Calculated properties

## InP [F-43m], interstitial Cu at the P core of the perfect 60° dislocation, Burgers vector 1/2⟨110⟩, line along ⟨110⟩, glide plane (111), core structure: glide set, with a 5/7 ring and a single period, one defect per 16.7 Å of line
r²SCAN results
remark: this method missed its lab check in Si; includes the potential of a charged line, which depends on the cell
binding energy to the dislocation (positive if they attract, charge +1): 1.46 eV

## the reaction HCN* → CH* + N* on Al-terminated Ni2Al3(10-11)
RPBE//rev-vdW-DF2 results
remark: not checked against measurements
reaction energy (each species adsorbed separately): -1.91 eV

## short-circuited RhAl/PbZr₀.₅Ti₀.₅O₃/RhAl (001) heterostructure with Rh-terminated RhAl and with PbZr₀.₅Ti₀.₅O₃ in the tetragonal P4mm phase, 17 cation planes thick, ending in (Zr,Ti)O2, ordered alloy, CsCl-type RhAl strained to fit the film, abrupt single-domain model
r2SCAN+rVV10 results
remark: this method missed its lab check; the electrode is strained by up to 5.2%; carriers spilled into the film in r2SCAN+rVV10, so barriers and fields reflect a pinned band edge, not the interface; includes any change in the interface's bonding
change in the electron barrier on polarization switching (pointing away from the electrode minus toward it): 1.47 eV
effective screening length: 0.091 Å

## aqueous-phase reaction in which HO₂⁻ oxidizes the Ge-Ge bond of the germanium model cluster GeH₂(GeH₃)-GeH₃, microsolvated with 1 extra H2O, 1 mol·L⁻¹ etchant, oxidation in a single step
ωB97M-V/SMD//B3LYP-D4 results
remark: this method missed its lab check; the change with temperature is unreliable; with so few waters the barrier may be far off; ωB97M-V's barriers for Ge and SiGe are far above those from measured etch rates
Gibbs energy barrier at 80 °C (largest rise from the reactants or any minimum reached first): 121.4 kJ/mol
log10 of the Eyring rate per bond in s⁻¹ (80 °C, 1 mol/L of etchant): -5.1

## ZnO(101̄0) (wurtzite, clean surface), surface O atom (bonded to H and 3 Zn; level with the adsorbate-free surface's top heavy atom) beside reacted HF (split into F (on Zn) and H (on O)), adsorbed at an areal density of 0.75/nm²
r2SCAN on r2SCAN+rVV10 geometries results
remark: other products may be lower
Bader charge of O (ground state): -1.29 e
Bader charge of O (with the core hole, counting its charge): -0.85 e

## titanium nitride (TiN) [Fm3̄m], ordered alloy with Ir on 1 of 8 Ti sites, neutral Ti7IrN8 cell of symmetry Fm-3m, in tension along [100], other stresses relaxed
RPBE results
remark: not checked against measurements; earlier instabilities weren't tested; the pure host has one before its peak
ideal tensile strength (first peak of the true stress): 19.8 GPa
engineering tensile strain at the peak stress: 22.5 %
change in the ideal tensile strength from the pure host's: -30.1 %

## bare tetragonal SrTiO3(001), SrO-ended, ordered monolayer of the thiol C10H5F17S (R-SH → RS* + H*, R = 1H,1H,2H,2H-perfluorodecyl, H* on a surface anion), 1.65 molecules per square nanometre, with 1 in the computational cell
r2SCAN+rVV10 on rev-vdW-DF2 geometries results
remark: this kind of calculation missed its lab check; such changes were mostly too negative
change in work function on coating (the step in the vacuum level, with no band bending): 1.05 eV

## (111) face of silicon whose topmost atoms each carry a single chlorine atom, O atom (in C4H10AlO; bonded to C and Al) of reacted AlMe2(OiPr) (split into C4H10AlClO (with Cl from the slab, with no bond to the surface) and CH3 (on Si)), adsorbed at an areal density of 0.87/nm²
r2SCAN ΔSCF on r2SCAN+rVV10 geometries results
remark: its lab check passed, but had no case like this; other products may be lower
core-level O 1s binding energy (from the vacuum level of the adsorbate-free surface, calibrated to one measured line): 536.33 eV

## beta-silicon nitride, silicon-site germanium paired with silicon-site magnesium, charge -1, spin 1/2, about Cs symmetry, nucleus: N with 1 Si at 1.73 Å, 1 Ge at 1.82 Å and 1 Mg at 2.00 Å, with the most spin
HSE06 results
remark: the sign means little, as η is near 1
quadrupole coupling eQVzz/h of ¹⁴N: 4.58 MHz
field-gradient asymmetry η: 0.94

## gas-phase proton-transfer reaction RuHCl₃ + H₂ → RuH₂Cl₂ + HCl
r2SCAN-D4//ωB97X-D3(BJ) results
remark: the same calculation in ωB97M-V missed its lab check on activation energies; a ground state's spin is unsure
activation enthalpy at 298 K (from separated reactants, singlet path): 59.5 kJ/mol

## Pt atom adsorbed on the surface of a freestanding 1T-ZrSe₂ monolayer
HSE06 results
remark: such sites, shapes and spins missed their lab check
distance from the Pt atom to its nearest neighbour, Se (charge -2): 2.47 Å
height of the Pt atom above the sheet's outer atomic plane (charge -2): 0.22 Å
Bader charge of the Pt atom (charge -2): -0.62 e

## Ti5Si3 [P63/mcm], C migration by the interstitial mechanism, at the highest saddle for diffusion along [001], C next to 3 Ti
r²SCAN results
shortest C-Ti distance: 1.96 Å
distance of C from the nearest ideal Ti site: 1.86 Å
length of C's hop: 2.56 Å

## wurtzite AlN with 16.7% Ca and 16.7% Hf on the cation sublattice, (0001) film, +2% biaxial strain, Al₃₂Ca₈Hf₈N₄₈ SQS cell, homogeneous polarization switching via the h-BN-like structure
r2SCAN+rVV10 results
volume per cation site (at the transition state): 22.28 Å³
c/a ratio (at the transition state): 1.352
calculated band gap (at the transition state): 1.17 eV

## ordered AlSb₀.₁₂₅As₀.₈₇₅ [F4̄3m], aluminum-site bismuth, site 16e of an ordered alloy, 4 As neighbours, ⟨d⟩ = 2.48 Å
HSE06 results
remark: a charge may not be stable
highest stable charge: 2 e

## monoclinic zirconia, zirconium-site lanthanum paired with zirconium-site niobium, charge -1, spin 1/2, about C1 symmetry, nucleus: La with 7 O at 2.27 to 2.45 Å, part of the defect, 3.37 Å from the atom with the most spin
PBEsol on HSE06 geometries results
net spin on the atom (in its Voronoi cell): 0.003 electrons

## reaction Si3H8* → SiH3SiH2* + SiH3* on Si-terminated C54-TiSi2(111) precovered with 3.9 (Cp) per nm², cell cross-section 1.82 nm^2
harmonic transition-state theory on optB88-vdW//rev-vdW-DF2 results
remark: the same calculation in rev-vdW-DF2 missed its lab check on clean surfaces' barriers; the layer has a lower arrangement that the search missed; the saddle has no imaginary mode on a rigid slab; the layer rearranges into a higher form than its reference, and a lower one may exist; DFT didn't follow the whole path
log10 of the reaction probability per collision from the gas (300 °C, if the layer doesn't block it): -22.9